- amorphous gallium-zinc oxide (1:1 Ga:Zn), Ga atom (bonded to 4 O; 3.38 Å from the defect) at an O vacancy (charge +2; the missing O was bonded to 1 Ga and 2 Zn; nearest metals Zn at 2.5 Å, Zn at 2.5 Å, Ga at 2.8 Å, Ga at 3.1 Å and Ga at 3.4 Å): HSE06 on r2SCAN geometries (remark: such values missed their lab check; a learned potential made the glass; includes a lasting rearrangement of the glass) quadrupole coupling C_Q of ⁷¹Ga 12.9 MHz
- monoclinic zirconium(IV) oxide, Ga_Zr–Ge_Zr complex, charge 0, spin 1/2, about C1 symmetry, nucleus: Zr with 7 O at 2.07 to 2.24 Å, 3.89 Å from the atom with the most spin: DD-PBE0 on HSE06 geometries (remark: a lower, rearranged state exists) quadrupole coupling eQVzz/h of ⁹¹Zr -31.1 MHz, net spin on the atom (in its Voronoi cell) 0.000 electrons
- Si–H-terminated α-cristobalite SiO2(101) (4.9 Si–H nm⁻²), recoil ejection of Si from the surface, kick along the outward normal to the Si atom, which has 4 Si-O bonds to the surface and lies 2.36 Å below the highest atom, 1.63 nm² cell at 0 K, one trajectory after a recoil of 30.41 eV, the departing fragment being the kicked atoms with any ligands that hung on them, less any that have broken away: r2SCAN molecular dynamics force pulling the departing fragment back (at 3.82 fs) 13.36 eV/Å, force pulling the departing fragment back (at 8.07 fs) 4.55 eV/Å, force pulling the departing fragment back (at 11.82 fs) 6.81 eV/Å, force pulling the departing fragment back (at 16.7 fs) 7.55 eV/Å, force pulling the departing fragment back (at 22.28 fs) 6.67 eV/Å, force pulling the departing fragment back (at 28.88 fs) 6.20 eV/Å
- Al(CH3CH(CH2)CH3)2(Me-amd) adsorbed on Al-terminated RuAl(100), Me-amd: N,N'-dimethylacetamidinate: r2SCAN+rVV10//rev-vdW-DF2 (remark: the same calculation in rev-vdW-DF2 missed its lab check on binding energies) harmonic free energy of adsorption at 10 Pa (300 °C) 0.08 eV
- octafluorocyclobutane adsorbed on hydroxylated monoclinic HfO2(001), with 7.6 bridging OH per nm², adsorbed without dissociation, 0.95/nm²: r2SCAN+rVV10 (remark: not checked against measurements) adsorption energy (negative if bound) -0.51 eV
- 3C-gallium monophosphide, I_P center: r2SCAN with HSE06 band edges (remark: a charge may not be stable; such peaks were too low in GaN) emission peak if radiative (hole capture at charge +1) 1.29 eV
- hexagonal WC (tungsten monocarbide) (space group P-6m2), WC-type, (11-22)[11-2-3] shear, other stress components relaxed: RPBE (remark: the same calculation in r2SCAN missed its lab check) ideal shear strength (first peak of the true stress) 53.5 GPa
- zinc-blende GaAs (space group F-43m), interstitial W, charge +2, spin 1, about C3v symmetry, nucleus: Ga with 4 As at 2.38 to 2.53 Å and 1 W at 2.69 Å, 2.69 Å from the atom with the most spin, mean of 3 alike: DFT-HSE06 (remark: the isotropic part lacks core polarization) isotropic ⁶⁹Ga hyperfine coupling a -59.1 MHz, axial ⁶⁹Ga hyperfine coupling b (A∥ = a + 2b) -1.29 MHz
- hydroxylated α-Al2O3(0001), with 15.3 bridging OH per nm², band of the wag of CH2 bonded to two C (mixed with the bend of CH bonded to two C and Ru; C-C stretch of CH bonded to two C and Ru; one mode per cell) at the reacting site after the step O-H* + Ru(EtCp)2 → O-Ru(EtCp)* + EtCpH, 1.4 nm² cell: rev-vdW-DF2 (remark: such values missed their lab check in r2SCAN+rVV10; the product may have lower forms) harmonic wavenumber 1296 cm-1
- reaction Hf(N(CH3)2)3Cp(g) + SiCl4(g) → HfSi(s) + 4 C2H4(g) + 3 HCN(g) + 4 HCl(g): rev-vdW-DF2 (remark: this method missed its lab check, putting depositions too far uphill) electronic reaction energy 11.29 eV, reaction free energy with each gas at 1 bar (200 °C) 3.84 eV, reaction free energy with each gas at 1 bar (300 °C) 2.48 eV, reaction free energy with each gas at 1 bar (400 °C) 1.12 eV
- Ge(111) with one Br on each top Ge atom, etch step (*Ge)3GeBr + HCl(g) → (*Ge)2GeBrCl + *GeH (HCl breaking the Ge-Ge back bond), lateral cell area of 1.25 nm²: rev-vdW-DF2//r2SCAN+rVV10 (remark: not checked against measurements) adsorption energy before reaction (negative if bound) -0.16 eV, reaction energy (from the separated reactants to the product) 1.73 eV
- amorphous In-Ga-Zn-O (In:Ga:Zn = 4:2:3), O atom (bonded to 3 In and 1 Zn; 2.62 Å from the defect) at an O vacancy holding one H (charge -1; as H on metal; the missing O was bonded to 2 In and 1 Ga; nearest metals In at 1.8 Å, In at 1.8 Å, Ga at 2.1 Å, In at 3.1 Å and Ga at 3.2 Å): DFT-r2SCAN (remark: not checked against measurements; a learned potential made the glass; it may ionize in a larger cell; metals trap two of the electrons, and in HSE06 such forms are almost never as stable as charge +1; without the cell's charged background, about 0.2 eV higher per unit of positive charge; with the core hole its sign may differ) initial-state O 1s binding-energy shift (relative to its element's mean in the defect-free film) 0.12 eV, initial-state O 1s binding-energy shift (relative to the same atom without the defect) -0.12 eV